DFT results

β-Si3N4 [P6_3/m], O substituting for N paired with B substituting for Si, charge -1, spin 1/2, on the N site with 3 Si at a mean 1.74 Å, about C1 symmetry, nucleus: N with 3 Si at 1.71 to 1.74 Å, 2.86 Å from the atom with the most spin
functional: HSE06 hybrid DFT
remark: this charge is never the stable one
principal component of A(¹⁴N) with the smallest absolute value: 17.6 MHz
¹⁴N principal hyperfine coupling constant (middle by magnitude): 17.6 MHz
principal ¹⁴N hyperfine coupling constant of largest magnitude: 20.8 MHz
core contribution to A_iso(¹⁴N): -0.49 MHz

alpha-GaN, Cu substituting for Ga, charge -1, spin 1/2, about Cs symmetry, nucleus: N with 3 Ga at 1.90 to 1.91 Å and 1 Cu at 2.05 Å, 2.05 Å from the atom with the most spin
functional: HSE06 hybrid DFT
principal component of A(¹⁴N) with the smallest absolute value: 0.67 MHz
¹⁴N principal hyperfine coupling constant (middle by magnitude): 1.16 MHz
principal ¹⁴N hyperfine coupling constant of largest magnitude: 5.70 MHz
core contribution to A_iso(¹⁴N): -1.29 MHz